Calculated properties

## Ba-Au-Ga-Sn compound Ba₂Au₃GaSn₄ (P4̄m2, tetragonal)
r²SCAN results
density: 8.88 g/cm³

## cobalt nitride Co₄N (Pm3̄m, cubic)
r²SCAN results
density: 8.16 g/cm³

## Ca-Y-Au-Zn compound CaYAu₄Zn₂ (P4/mmm, tetragonal)
r²SCAN results
remark: elastically unstable
density: 11.1 g/cm³

## BBiCaS₄ (C2/m, monoclinic)
r2SCAN+rVV10 results
remark: elastically unstable
density: 3.99 g/cm³

## Ba₂O₅Se (I4mm, tetragonal)
r²SCAN results
remark: elastically unstable
density: 5.25 g/cm³

## ordered Sr₀.₃₇₅Ca₀.₆₂₅ (P4mm, tetragonal)
r²SCAN results
density: 2.01 g/cm³

## silver niobium oxide AgNb₂O₆ (P2₁/c, monoclinic)
r²SCAN results
density: 5.79 g/cm³

## Ca-Pd-Pt-Sn compound Ca₂PdPt₃Sn₄ (P4̄m2, tetragonal)
r²SCAN results
density: 9.27 g/cm³

## BiLa₃O₄Se₃ (Amm2, orthorhombic)
r²SCAN results
remark: elastically unstable
density: 6.71 g/cm³

## Mg3AsN (R-3c)
r²SCAN results
density: 3.61 g/cm³

## V-Fe-Zn compound VFe₂Zn (Fm3̄m, cubic)
r²SCAN results
density: 7.47 g/cm³

## niobium telluride Nb₅Te (Cmmm, orthorhombic)
r²SCAN results
remark: elastically unstable
density: 8.86 g/cm³

## W3Te4Se2 (P-6m2)
r2SCAN+rVV10 results
density: 9.12 g/cm³

## Nb-Mn-Ru compound NbMn₄Ru (F4̄3m, cubic)
r²SCAN results
density: 8.57 g/cm³

## iridium aluminum boride Ir₄AlB₃ (Pmmm, orthorhombic)
r²SCAN results
density: 15 g/cm³

## barium ruthenium oxide Ba₃Ru₂O₇ (Cmmm, orthorhombic)
r2SCAN+rVV10 results
density: 7.02 g/cm³